DFT results

## gas-phase electron-impact dissociative ionization GaF₂(NH₂) + e⁻ → F⁺ + GaF(NH₂) + 2e⁻
CCSD(T)//ωB97X-D3(BJ) results
remark: not checked against measurements
reaction threshold energy from thermochemistry at 0 K: 22.84 eV

## ZrBr₃⁺ formation from gas-phase ZrBr₄ (e⁻ + ZrBr₄ → ZrBr₃⁺ + Br + 2e⁻)
CCSD(T)//ωB97X-D3(BJ) results
remark: not checked against measurements
reaction threshold energy from thermochemistry at 0 K: 11.89 eV